Computed values

r²SCAN predicts that NaCuO (I4/mmm) (temperature: 300, carriers: holes, doping: 19) has a mobility of holes at 300 K by AMSET along the second-best axis of 2 cm²/(V s), a share of polar phonons in the pure crystal's scattering of holes at 300 K of 96 %, a rate at which polar phonons scatter holes in the pure crystal at 300 K of 164.2 per ps, a mobility with 10¹⁹ holes per cm³ at 300 K by AMSET of 1 cm²/(V s), a conductivity with 10¹⁹ holes per cm³ at 300 K by AMSET of 2 S/cm and a peak power factor with holes at 300 K by AMSET along the best axis of 5.1 μW/(cm K²).
r²SCAN gives ilmenite-type NaNbO3 (R-3) (temperature: 300, carriers: holes, doping: 19) a mobility of holes at 300 K by AMSET along the second-best axis of 5 cm²/(V s), a share of polar phonons in the pure crystal's scattering of holes at 300 K of 85 %, a rate at which polar phonons scatter holes in the pure crystal at 300 K of 82.1 per ps, a mobility with 10¹⁹ holes per cm³ at 300 K by AMSET of 3 cm²/(V s), a conductivity with 10¹⁹ holes per cm³ at 300 K by AMSET of 5 S/cm and a peak power factor with holes at 300 K by AMSET along the best axis of 40.0 μW/(cm K²).
r²SCAN gives B1 barium monoxide (temperature: 300, carriers: holes, doping: 19) a mobility of holes at 300 K by AMSET along the second-best axis of 8 cm²/(V s), a share of polar phonons in the pure crystal's scattering of holes at 300 K of 98 %, a rate at which polar phonons scatter holes in the pure crystal at 300 K of 196.4 per ps, a mobility with 10¹⁹ holes per cm³ at 300 K by AMSET of 14 cm²/(V s), a conductivity with 10¹⁹ holes per cm³ at 300 K by AMSET of 22 S/cm and a peak power factor with holes at 300 K by AMSET along the best axis of 33.5 μW/(cm K²).
r²SCAN gives LiCd2InSe4 (Pmn21, No. 31) (temperature: 300, carriers: holes, doping: 19) a mobility of holes at 300 K by AMSET along the second-best axis of 13 cm²/(V s), a share of polar phonons in the pure crystal's scattering of holes at 300 K of 96 %, a rate at which polar phonons scatter holes in the pure crystal at 300 K of 117.7 per ps, a mobility with 10¹⁹ holes per cm³ at 300 K by AMSET of 20 cm²/(V s), a conductivity with 10¹⁹ holes per cm³ at 300 K by AMSET of 32 S/cm and a peak power factor with holes at 300 K by AMSET along the best axis of 13.6 μW/(cm K²).
r²SCAN predicts that BeGeN2 (Pna21, No. 33) (temperature: 300, carriers: holes, doping: 19) has a mobility of holes at 300 K by AMSET along the second-best axis of 78 cm²/(V s), a share of polar phonons in the pure crystal's scattering of holes at 300 K of 83 %, a rate at which polar phonons scatter holes in the pure crystal at 300 K of 9.5 per ps, a mobility with 10¹⁹ holes per cm³ at 300 K by AMSET of 29 cm²/(V s), a conductivity with 10¹⁹ holes per cm³ at 300 K by AMSET of 46 S/cm and a peak power factor with holes at 300 K by AMSET along the best axis of 25.0 μW/(cm K²).
r²SCAN gives TlSbO3 (R-3) (temperature: 300, carriers: holes, doping: 19) a mobility of holes at 300 K by AMSET along the second-best axis of 7 cm²/(V s), a share of polar phonons in the pure crystal's scattering of holes at 300 K of 97 %, a rate at which polar phonons scatter holes in the pure crystal at 300 K of 198.6 per ps, a mobility with 10¹⁹ holes per cm³ at 300 K by AMSET of 13 cm²/(V s), a conductivity with 10¹⁹ holes per cm³ at 300 K by AMSET of 21 S/cm and a peak power factor with holes at 300 K by AMSET along the best axis of 5.0 μW/(cm K²).
r²SCAN predicts that wurtzite-stannite Cu2CdGeS4 (Pmn21) (temperature: 300, carriers: holes, doping: 19) has a mobility of holes at 300 K by AMSET along the second-best axis of 17 cm²/(V s), a share of polar phonons in the pure crystal's scattering of holes at 300 K of 93 %, a rate at which polar phonons scatter holes in the pure crystal at 300 K of 45.6 per ps, a mobility with 10¹⁹ holes per cm³ at 300 K by AMSET of 17 cm²/(V s), a conductivity with 10¹⁹ holes per cm³ at 300 K by AMSET of 27 S/cm and a peak power factor with holes at 300 K by AMSET along the best axis of 9.9 μW/(cm K²).